Formula & Space group & Case & Theory & Result \\
\hline
AgIr$_2$Cu & P4/mmm & - & DFT (PBEsol) & lowest zone-center optical phonon frequency (negative if imaginary) 67.61 cm^-1; phonon contribution to the basal-plane electrical resistivity at 300 K 17.15 uOhm cm; ρ$_c$ (phonon-limited, 300 K) 32.43 uOhm cm; λ$_{ep}$ 0.701; electron mean free path λ (300 K) 3.056 nm \\
BaCu$_2$O$_2$ & I4$_1$/amd & +4.5% shear strain between [100] and [001] & HSE06 hybrid DFT & lowest zone-center optical phonon frequency (negative if imaginary) 59.24 cm^-1 \\
CdSnS$_2$ & C2/m & - & PET-OMat-S (machine-learned potential) & lowest zone-center optical phonon frequency (negative if imaginary) 33.10 cm^-1 \\
W3VSi2C6 & P3m1 & at 2.5 GPa & PET-MAD-S 1.6 (machine-learned potential) & lowest zone-center optical phonon frequency (negative if imaginary) 38.04 cm^-1 \\